{"compound": "TaC", "space_group": "Fm3̄m", "system": "neutral tantalum vacancy (V_Ta), with pure tantalum as the reservoir for the removed atom", "method": "r²SCAN", "remark": "not checked against measurements", "defect formation energy [eV]": 3.35}
{"compound": "one K atom on free-standing monolayer 1H-WS2 with one W vacancy", "system": "at the transition state for passing through", "method": "r2SCAN+rVV10", "distance from the sheet's mid-plane [Å]": 1.61, "Bader charge of K [e]": 0.76, "Hirshfeld moment of K [μB]": 0.01, "net spin moment [μB]": 1, "shortest K-S distance [Å]": 2.59, "shortest K-W distance [Å]": 3.69}
{"compound": "amorphous In-Zn-O with In:Zn = 1:5", "system": "Zn atom (bonded to 4 O; 2.56 Å from the defect) at interstitial H (charge +1; as a hydroxyl; nearest metals Zn at 2.4 Å, Zn at 2.5 Å, Zn at 2.6 Å, Zn at 2.6 Å and Zn at 2.7 Å)", "method": "HSE06 on r2SCAN geometries", "remark": "such values missed their lab check; a learned potential made the glass; includes a lasting rearrangement of the glass", "quadrupole coupling C_Q of ⁶⁷Zn [MHz]": 29.6}
{"compound": "F interstitial in an amorphous In-Ga mixed oxide (In:Ga = 1:5 by moles of metal)", "system": "EF = E_CBM, μ = ½E(F₂)", "method": "HISS", "remark": "a learned potential made the glass; not checked against measurements", "standard deviation over sites of the formation energy (charge -1) [eV]": 0.24}